Simulation summary

According to DFT-HSE06, Ba8 Nb4 O24 Ti3 (P$\bar{3}$m1, no. 164) has a computed bandgap of 3.46 eV.